DFT results

DFT-PBEsol run on InGaAsBi (P-4m2) finished: lowest optical phonon frequency at Γ (imaginary shown as negative) = 24.29 cm⁻¹
PET-OMat-S (machine-learned potential) run on WV3Si3Ge (Pm) finished: lowest optical phonon frequency at Γ (imaginary shown as negative) = 113.2 cm⁻¹
PBEsol+D3 run on orthorhombic Cl6 N1 S2 Sb1 (Immm), 0.5 GPa finished: lowest optical phonon frequency at Γ (imaginary shown as negative) = -25.11 cm⁻¹
DFT-PBEsol run on Ag2NiAl3 (P4/mmm) finished: lowest optical phonon frequency at Γ (imaginary shown as negative) = 67.15 cm⁻¹